Q: What does PBEsol give for Si: silicon with 1 B and 1 F added, and 3 Si removed, in charge state −1, structure 147929?
A: The energy from the start is -0.11 eV.

Q: What does PBEsol give for HfO2: monoclinic HfO2 with 2 F and 1 Ti added, and 1 Hf and 1 O removed, structure a8cadb?
A: The energy from the start is -0.52 eV.